Calculated properties

Formula	Space group	Case	expt.	Method	Remark	Result
1T-MnSe2	-	-	MnSe2 (cubic, Pa-3): ordered moment 5 μB (for Mn, 4.2 K)	PBEsol+SOC	-	density of electronic states g(E) within roughly 0.4 eV on either side of the Fermi level 0.583 states/eV per atom; largest local spin magnetic moment μ_spin 3.020 μB; maximum magnitude of the site-projected orbital moment 0.034 μB
Hf3S4Te2	C2/m	-	-	HSE06+D3(BJ)	-	min. optical phonon freq. at Γ (imag. as negative) 38.95 cm^-1
In4NP2Bi	Pmm2	-	-	PET-OMAD-S (machine-learned potential)	-	atomic volume 25 Å3/atom
SnSi3C6	Cm	P = 10 GPa	-	HSE06 hybrid DFT	-	density of electronic states g(E) within roughly 0.2 eV on either side of the Fermi level 0.118 states/eV per atom
CsZnGaF6	P312	-	-	SevenNet-l3i5 (machine-learned potential)	without LO-TO splitting	top zone-centre optical mode 473 cm^-1
Na2CuAs	Cmcm	-2% uniaxial deformation along [001]	-	TASK	-	theoretical bandgap energy 1.3 eV
Ag2CdGeSeTe3	Cm	+1% uniaxial deformation along [100]	-	HSE06 hybrid DFT	-	atomic volume 31 Å3/atom
TiSnS4	P3m1	-2% biaxial strain in the (0001) plane	-	DFT-LDA	-	atomic volume 19 Å3/atom
Hf2TaC3	P-3m1	-	-	PET-OMat-S (machine-learned potential)	-	polycrystalline shear modulus in the Voigt-Reuss-Hill approximation 185.4 GPa; E_VRH 447.6 GPa; single-crystal elastic constant C11 494.4 GPa; single-crystal elastic constant C12 126.2 GPa; single-crystal elastic constant C13 145.3 GPa; single-crystal elastic constant C33 471.6 GPa
VFeO3	R3	-	-	SevenNet-0 (machine-learned potential)	-	min. optical phonon freq. at Γ (imag. as negative) 73.51 cm^-1
NbW3	Immm	-	-	GGA-PBEsol	-	Poisson's ratio (Hill) 0.304; longitudinal wave speed cL in a polycrystal 5.246 km/s; transverse wave speed cT in a polycrystalline solid 2.785 km/s; Debye temperature (elastic) 367.3 K
Mg2Si2P2SbAs	P1	-	-	r2SCAN+D4	-	orientationally averaged effective hole mass (harmonic average) 0.299 m_e; highest Γ-point phonon frequency of the simulation cell 469.7 cm^-1
GaB3PAs3	Cm	-	-	GGA-PBEsol	-	polycrystalline shear modulus in the Voigt-Reuss-Hill approximation 96.26 GPa; E_VRH 228.1 GPa; Poisson's ratio (Hill) 0.185; empirically predicted hardness HV 14.54 GPa; longitudinal wave speed cL in a polycrystal 7.086 km/s
BAl3Sb4	R3m	P = 1 GPa	-	r2SCAN meta-GGA	without LO-TO splitting	top zone-centre optical mode 550 cm^-1
FeCoNi2	P4/mmm	-	-	MVS	-	total magnetic moment per atom 1.5 μB/atom
Ag5H4F	R-3m	-	-	HSE06 hybrid DFT	-	theoretical bandgap energy 0.6 eV
Ti6InGaN2	Fm-3m	-	-	LAK	-	theoretical bandgap energy 0.0 eV
SnSiC	P-3m1	using the GeSiC cell parameters	-	GGA-PBEsol	-	density of electronic states g(E) within roughly 0.2 eV on either side of the Fermi level 0.145 states/eV per atom
AgGeSb	P2_13	-	-	GGA-PBEsol	-	theoretical bandgap energy 0.0 eV
In3AlP3Sb	R3m	-	-	r2SCAN meta-GGA	-	me* 0.11 m_e
Mg3SnSe4	Cmmm	-	-	DFT-LDA	-	theoretical bandgap energy 0.4 eV
TiNb6Ga	Amm2	-	-	HSE03+SOC	-	density of electronic states g(E) within roughly 0.2 eV on either side of the Fermi level 0.969 states/eV per atom
Ca4MgSe5	R-3m	-	-	GGA-PBEsol	-	formation energy from the elements -1.9 eV atom⁻¹
Ge2Sn3	R3m	+1.5% biaxial strain parallel to (0001)	-	PET-OMAD-S (machine-learned potential)	-	atomic volume 30 Å3/atom